DFT results

C11H20Cl3NO3 [P21, #4]; r2SCAN+rVV10; average atomic basin volume of carbon from Bader analysis 7.5 Å3; average atomic basin volume of hydrogen from Bader analysis 6.0 Å3; average atomic basin volume of oxygen from Bader analysis 16.7 Å3; average atomic basin volume of nitrogen from Bader analysis 9.7 Å3; average atomic basin volume of chlorine from Bader analysis 29.7 Å3
Sn2Ga2CaSr [P63/mmc, #194]; r²SCAN; average atomic basin volume of strontium from Bader analysis 21.9 Å3; average atomic basin volume of calcium from Bader analysis 14.2 Å3; average atomic basin volume of gallium from Bader analysis 24.0 Å3; average atomic basin volume of tin from Bader analysis 38.7 Å3
MgPd6Te [P4/mmm]; r²SCAN; average atomic basin volume of magnesium from Bader analysis 5.5 Å3; average atomic basin volume of palladium from Bader analysis 17.1 Å3; average atomic basin volume of tellurium from Bader analysis 18.3 Å3
PdNi3TiHf2As4 [Pm, #6]; r²SCAN; average atomic basin volume of hafnium from Bader analysis 13.5 Å3; average atomic basin volume of titanium from Bader analysis 10.4 Å3; average atomic basin volume of nickel from Bader analysis 12.7 Å3; average atomic basin volume of palladium from Bader analysis 17.7 Å3; average atomic basin volume of arsenic from Bader analysis 20.4 Å3
SnCdCa2Br8 [P2/m, #10]; r2SCAN+rVV10; average atomic basin volume of calcium from Bader analysis 13.8 Å3; average atomic basin volume of cadmium from Bader analysis 17.1 Å3; average atomic basin volume of tin from Bader analysis 23.5 Å3; average atomic basin volume of bromine from Bader analysis 38.9 Å3
Ba2EuCmO6 [Fm-3m, #225]; r²SCAN; average atomic basin volume of barium from Bader analysis 24.9 Å3; average atomic basin volume of europium from Bader analysis 13.9 Å3; ⟨V_Bader⟩(Cm) 14.2 Å3; average atomic basin volume of oxygen from Bader analysis 15.0 Å3
Mo4CoK4O15 [P-1, #2]; r2SCAN+U; average atomic basin volume of potassium from Bader analysis 19.4 Å3; average atomic basin volume of cobalt from Bader analysis 9.5 Å3; average atomic basin volume of molybdenum from Bader analysis 10.3 Å3; average atomic basin volume of oxygen from Bader analysis 16.4 Å3
Mo6GeSi [Pm-3, #200]; r²SCAN; average atomic basin volume of molybdenum from Bader analysis 14.7 Å3; average atomic basin volume of germanium from Bader analysis 15.2 Å3; average atomic basin volume of silicon from Bader analysis 14.7 Å3